Calculated properties

Within PBEsol, the band of the C-C stretch of CH3 bonded to C (mixed with the N-C stretch of CH3 bonded to N; the higher in wavenumber of 2 such; one mode per cell) at the reacting site before the step O-H* + O-Hf(NEtMe)3* → (O)2Hf(NEtMe)2* + HNEtMe (earlier: Hf(NEtMe)4 binds at O-H and loses NEtMe as HNEtMe) on amorphous SiO2 with a surface OH density of 4.1 nm⁻² (1.5 nm² cell) (remark: such values missed their lab check in r2SCAN+rVV10; one small patch, and a learned potential made the glass) is found to have a vibrational frequency in the harmonic approximation of 1026 1/cm.